Computed values

triclinic ordered Al0.5In0.5P0.5As0.25Sb0.25 in P1, #1 | M08-HX | calculated band gap 3.45 eV
orthorhombic Nb4PdAg in Cmmm, #65 | rMS-RPBEl | density of states within about 0.2 eV of the Fermi level 0.556 states/eV per atom
Cr5Te in Cmmm, at 8 GPa | HSE06 | calculated band gap 0.00 eV
orthorhombic Mg2CdO3 in Cmcm, #63 | AM05 | calculated smallest direct gap 2.421 eV
orthorhombic ordered Hf0.75Zr0.25N in Pmm2, #25, using the Hf3TiN4 cell parameters | PBEsol | calculated band gap 0.00 eV
InB4N3As2 in R3m | MACE-MPA-0 (machine-learned potential) (remark: doubtful: it relaxed to a cell whose proportions differ from the given one's by over 8%) | volume 10.7 Å³/atom
Hg2AtBr3 in Cm | TASK | electron effective mass 1.07 m_e
rhombohedral Lu2NO in R-3m, #166 | BEEF-vdW | density of states within about 0.2 eV of the Fermi level 0.243 states/eV per atom | mean Fermi velocity 7.856 10⁵ m/s | Drude plasma energy (mean over directions) 5.827 eV | Drude plasma energy (in the basal plane) 6.104 eV | Drude plasma energy (along c) 5.231 eV | resistivity times mean free path, ρλ (mean over directions) 12.55 10⁻¹⁶ Ω m²
tetragonal InBSb2 in P-4m2, #115, +2% [100] uniaxial strain, lateral dimensions fixed | TM | density of states within about 0.2 eV of the Fermi level 0.142 states/eV per atom | energy relative to the unstrained cell 2.191 meV/atom | uniaxial stress, positive in tension 1.574 GPa
orthorhombic MgCuAl in Imma, #74 | AM05 | volume 15.6 Å³/atom
cubic ordered Mg0.25Cd0.75S in P-43m, #215 | r2SCAN | highest zone-centre vibration of the computed cell 330.5 cm⁻¹ | energy of mixing from MgS and CdS in the F-43m structure 0.711 meV/atom
CrVO4-type InPO4 | r²SCAN+D3(BJ) (remark: doubtful: it relaxed to a cell whose proportions differ from the given one's by over 8%; without LO-TO splitting) | highest zone-center phonon 1107 cm-1
La4TeSe3Cl4 in Fmm2 | HSE06+D3(BJ) (remark: doubtful: it relaxed to a cell whose proportions differ from the given one's by over 8%) | calculated band gap 2.83 eV
CdSnSiO5 in C2/c, -1.6% uniaxial strain along [001] | r2SCAN | volume 12.1 Å³/atom
tetragonal PtNiCuAl3 in P4mm, #99 | HSE06 | formation energy -0.70 eV/atom
rhombohedral ordered AlP0.6As0.4 in R3m, #160 | GW (G₀W₀@HSE06) | calculated smallest direct gap 3.204 eV